Computed values

A (001) slab of CsYbI3 (space group Pnma, orthorhombic) (8.3 Å thin film) was studied in HSE06 (remark: 4f levels left out), where its calculated bandgap energy equals 4.78 eV.

CuZn2Al (space group Pmmn, orthorhombic) was studied in PBEsol, where its volume equals 13.5 Å^3/atom.

Within SCAN+rVV10, a Cd_Au center in Mg2AuAg (space group Fm-3m, cubic) (1 out of 16) is found to have a DOS within ~0.4 eV of E_F of 0.270 states/eV per atom.

Within PBEsol, Fe4CoPt3 (space group I4/mmm) (remark: without LO-TO splitting) is found to have a top zone-centre optical mode of 262 1/cm.

The (100) surface of Tl2PdHgCl6 (space group C2/m) (10.3 Å film) was studied in HSE06, where its ionization energy equals 6.92 eV.

A B_S center in Sc4SbS2 (space group P21/m, monoclinic) (1 out of 8) was studied in PBEsol, where its DOS within ~0.4 eV of E_F equals 0.596 states/eV per atom.

TaNb2Mo3 (space group P4/mmm, tetragonal) was studied in PBEsol, where its volume equals 16.3 Å^3/atom.

Within r2SCAN, MgFeRhPt (space group F-43m, cubic) is found to have a lattice constant a of 6.113 Å, a density of 10.99 g/cm^3, an average nearest-neighbor distance ⟨d_NN⟩ of 2.647 Å and a minimum interatomic distance of 2.647 Å.

A neutral Zn_Si center in BaZn2GeSi (space group I4mm, tetragonal) (25-atom supercell) was studied in r2SCAN, where its average displacement of first-nearest-neighbor atoms away from the defect site equals 0.017 Å and its maximum atomic displacement in the host lattice equals 0.055 Å.

UNi2As2 (space group Cmme, orthorhombic) was studied in LDA, where its DOS within ~0.4 eV of E_F equals 1.613 states/eV per atom, its degree of spin polarisation around E_F equals 67.21 % and its largest local spin magnetic moment μ_spin equals 1.853 μB.

Within PBEsol, MgTl2MnF6 (space group Fm-3m, cubic) is found to have a calculated largest E_g near the Fermi energy of 2.092 eV and a calculated gap between the highest occupied and lowest unoccupied levels of 2.092 eV.

Within PBEsol, a neutral V_N center in CaPtN (space group P42/mmc, tetragonal) (24-atom cell, μ_i = μ_i(pure element)) (remark: doubtful) is found to have a defect formation enthalpy ΔH_f of 1.67 eV.

Within r2SCAN, a (110) slab of Ta5W4Al (space group P4/mmm, tetragonal) (4.6 Å thin film) is found to have a calculated bandgap energy of 0.00 eV.

Within vdW-DF, InSb3S2Te4 (space group P1, triclinic) is found to have an electron band mass of 0.28 m_e.

Within RS-DDH, a neutral As_i center in Al6P4AsSb (space group Pm, monoclinic) (48-atom supercell) is found to have a calculated largest E_g near the Fermi energy of 0.584 eV, a calculated gap between the highest occupied and lowest unoccupied levels of 0.366 eV, a total spin magnetic moment of the cell of 1 μB and a largest local spin magnetic moment μ_spin of 0.188 μB.

Within r²SCAN+D3(BJ), a sheet of Re2SSeTe2 (space group P-1) (3 layers) is found to have a conduction band minimum below the vacuum level of 4.10 eV.